When KVF6 (space group Fm-3m) is calculated with r²SCAN, the crystallographic density Dx is 1.95 g/cc, the energy above the convex hull of competing phases is 29 meV/atom and the cohesive energy is 4.41 eV/atom.

We ran r²SCAN on ScMgNi2H6 (space group Amm2) and found that its calculated band-gap energy is 0.0 eV.

Experiment gives TiF2 (phase not stated) a density of 3.79 g/cm³ (powder, 298 K). We ran GGA-PBE on cubic TiF2 (titanium difluoride) (space group Fm-3m) and found that its crystallographic density Dx is 4.08 g/cc, its energy above the convex hull of competing phases is 266 meV/atom and its cohesive energy is 5.24 eV/atom.

When AlRuO4 (space group P21/c) is calculated with a test of r²SCAN+rVV10's magnetic order (no splitting calculated), the mean altermagnetic spin-splitting energy calculated with the HSE06 hybrid functional is 0.000 eV.

When tetragonal BaRh2SnAs (space group I4mm) is calculated with r²SCAN, the mean atomic volume is 23 Å^3/atom.

When ArThSn2O4 (space group P4/mmm) is calculated with r²SCAN+rVV10, the compression modulus is 28 GPa.

We ran GGA-PBE on elpasolite cesium sodium bismuth chloride and found that its compression modulus is 17 GPa.

We ran GGA-PBE on tetragonal Ni5CuTe2 (space group I4/mmm) and found that its formation energy is -0.1 eV/atom.

When rhombohedral CrMoO3 (space group R3c) is calculated with r²SCAN+U, the crystallographic density Dx is 6.00 g/cc and the energy above the convex hull of competing phases is 34 meV/atom.

When trigonal ordered Cs0.5Na2.5As (space group P3m1) is calculated with HSE, the calculated band-gap energy is 0.4 eV.

When monoclinic CdSi2S5 (space group C2) is calculated with HSEsol, the mean atomic volume is 22 Å^3/atom.

When IrSeBr (space group P21/m) is calculated with r²SCAN+D4, the formation energy is -0.3 eV/atom.

When half-Heusler ZrCoSb is calculated with r²SCAN, the formation energy is -0.8 eV/atom.

When cubic ThPd3 (space group Pm-3m) is calculated with GGA-PBE, the calculated band-gap energy is 0.0 eV.

When tetragonal Li2PbGeS4 (space group I-42m) is calculated with GGA-PBE, the net spin moment is 0.0 μB per atom.

When trigonal Li2V5F12 (space group P312) is calculated with GGA-PBE, the maximum local magnetic moment is 2.26 μB, the saturation magnetisation μ_0M_s is 0.46 T and the magnetic energy difference ΔE = E_other − EFM (lowest-energy other order) is -66 meV per magnetic atom.

When ZnMn2F6 (space group C2/m) is calculated with r²SCAN, the mean atomic volume is 13 Å^3/atom.

When hexagonal RbZnP (space group P6_3/mmc) (gap: HSE06, wavelength: 589, thickness: 500) is calculated with r²SCAN with independent particles and HSE06's gap, where absorption reaches 1 per μm, the threshold energy hν for an absorption coefficient of 1 per micron is 1.49 eV.

We ran GGA-PBE on CoReF6 (space group R-3) and found that its net spin moment is 0.0 μB per atom.

We ran GGA-PBE on MgFeCo (space group Imma) and found that its net spin moment is 1.2 μB per atom.

We ran diffusion Monte Carlo on cohesion (with LDA's fixed nodes, against r²SCAN+rVV10) on rhombohedral As2TeSe2 (space group R3m) and found that its DMC correction to the cohesive energy is -0.23 eV/atom.

We ran GGA-PBE on trigonal Mn2H (space group P-3m1) and found that its mean atomic volume is 8 Å^3/atom.

When tetragonal Nb3Ni2Os7 (space group P4/mmm) is calculated with r²SCAN, the net spin moment is 0.0 μB per atom.

When Rb3Co4F12 (space group P4/mmm) is calculated with r²SCAN, the formation energy is -2.5 eV/atom.